At the r²SCAN molecular dynamics level, the recoil ejection of MoH from the surface of (110) surface of molybdenum, initially bare, with 1.2 hydrogen atoms added per square nanometer (single trajectory, E_recoil = 7.852 eV, whole-group kick of MoH (shared ligands counted) outward along the normal, 10 Mo-Mo + 2 H-Mo anchoring bonds, Mo depth 1.11 Å below the highest atom, 0.84 nm² cell at 0 K, departing fragment = kicked atoms + attached ligands − anything broken off) shows a magnetization inside the outgoing fragment's atomic spheres at 13.99 fs of 0.00 μ_B, a magnetization inside the outgoing fragment's atomic spheres at 27.19 fs of 2.20 μ_B, a magnetization inside the outgoing fragment's atomic spheres at 44.79 fs of 3.26 μ_B, a magnetization inside the outgoing fragment's atomic spheres at 62.39 fs of 3.74 μ_B, a magnetization inside the outgoing fragment's atomic spheres at 82.19 fs of 4.14 μ_B and a magnetization inside the outgoing fragment's atomic spheres at 108.59 fs of 4.34 μ_B. According to r²SCAN molecular dynamics, the recoil ejection of SiO2 from the surface of Si0.5Ge0.5 (100) (2×1) dimer-reconstructed surface, one H per dimer atom, with 1.6 extra O/nm² (kick along the outward normal to the group SiO2 as a whole with ligands that it shared with its neighbours, which has 1 Si-Si, 1 Si-Ge and 2 O-Si bonds to the surface and whose Si lies 2.70 Å below the highest atom, 1.22 nm² cell at 0 K, one trajectory after a recoil of 13.35 eV, the departing fragment being the kicked atoms with any ligands that hung on them, less any that have broken away) has a magnetization inside the outgoing fragment's atomic spheres at 8.24 fs of 0.00 μ_B, a magnetization inside the outgoing fragment's atomic spheres at 17.07 fs of 0.00 μ_B, a magnetization inside the outgoing fragment's atomic spheres at 28.91 fs of 0.00 μ_B, a magnetization inside the outgoing fragment's atomic spheres at 42.41 fs of 0.03 μ_B, a magnetization inside the outgoing fragment's atomic spheres at 58.91 fs of 0.01 μ_B and a magnetization inside the outgoing fragment's atomic spheres at 78.41 fs of 0.00 μ_B.